## α-cristobalite SiO2(101) with 4.9 F per nm², etch step (*O)3SiF + HCl(g) → (*O)2SiClF + *OH (HCl breaking the Si-O back bond), 1.63 nm² cell
transition-state theory on HSE06-D3(BJ)//r²SCAN+rVV10 with a ωB97M-V cluster correction results
remark: r2SCAN+rVV10 missed its lab check on barriers
log₁₀[r(1 Torr, 25 °C)/s⁻¹] for reaction from the gas phase (r per free site): -21.7
log₁₀[r(1 Torr, 250 °C)/s⁻¹] for reaction from the gas phase (r per free site): -11.4
log₁₀[r(1 Torr, 600 °C)/s⁻¹] for reaction from the gas phase (r per free site): -5.8
base-10 logarithm of the first-order rate constant in s⁻¹ for reaction of the adsorbed reactant at 25 °C: -16.4
base-10 logarithm of the first-order rate constant in s⁻¹ for reaction of the adsorbed reactant at 250 °C: -5.0

## Si(001)-2×1 with Cl termination, reaction BH3(g) + Cl* → BH2* + HCl(g) (exchange with a surface group; the two bonds swap partners) at a surface Si atom, lateral cell size 2.36 nm²
transition-state theory on HSE06-D3(BJ)//r²SCAN+rVV10 results
remark: not checked against measurements
log10 of the pseudo-first-order rate constant (s⁻¹) for reaction of a free site with the gas at 1 Torr and 400 °C: -8.7
log10 of the pseudo-first-order rate constant (s⁻¹) for reaction of a free site with the gas at 1 Torr and 600 °C: -6.0
log10 of the pseudo-first-order rate constant (s⁻¹) for reaction of a free site with the gas at 1 Torr and 800 °C: -4.3
log10 of the pseudo-first-order rate constant (s⁻¹) for reaction of a free site with the gas at 1 Torr and 1000 °C: -3.0

## Si0.5Ge0.5(100)-(2×1), with one H on each dimer atom, etch step (*Si)2(*SiH)GeH + H2O(g) → (*Si)2GeH(OH) + *SiH2 (H2O breaking the Ge-Si dimer bond), at a site where one Ge atom starts bonded to H at 1.54, Si at 2.40, Si at 2.41, Si at 2.44 Å, 1.22 nm² cell
transition-state theory on RPBE//r²SCAN+rVV10 results
remark: r2SCAN+rVV10 missed its lab check on barriers; one random arrangement of the alloy
log10 of the rate of passing over the activation barrier in s⁻¹ per available site, gas reactant at 1 Torr, 25 °C: -24.1
log10 of the rate of passing over the activation barrier in s⁻¹ per available site, gas reactant at 1 Torr, 250 °C: -12.5
log10 of the rate of passing over the activation barrier in s⁻¹ per available site, gas reactant at 1 Torr, 600 °C: -6.2

## Ge(100)-(2×1), with one Br on each dimer atom, etch step (*Ge)2(*GeBr)GeBr + HBr(g) → (*Ge)2GeBr2 + *GeHBr (HBr breaking the Ge-Ge dimer bond), 1.28 nm² cell
transition-state theory on HSE06-D3(BJ)//r²SCAN+rVV10 with a ωB97M-V cluster correction results
remark: r2SCAN+rVV10 missed its lab check on barriers
log₁₀[r(1 Torr, 25 °C)/s⁻¹] for reaction from the gas phase (r per free site): -29.0
log₁₀[r(1 Torr, 250 °C)/s⁻¹] for reaction from the gas phase (r per free site): -15.3
log₁₀[r(1 Torr, 600 °C)/s⁻¹] for reaction from the gas phase (r per free site): -7.9
base-10 logarithm of the first-order rate constant in s⁻¹ for reaction of the adsorbed reactant at 25 °C: -23.4
base-10 logarithm of the first-order rate constant in s⁻¹ for reaction of the adsorbed reactant at 250 °C: -8.6